crystal & theory & minimum interfacial distance [Å] & interface dipole potential [eV] \\
\hline
Pm-3m RuAl(110) on R-3m Ba2NF(10-14) & r2SCAN+rVV10 & 1.90 & 3.75 \\
I4/mcm TiSb2(112) on R-3m RbSmS2(10-14) & r2SCAN+rVV10 & 2.41 & 1.10 \\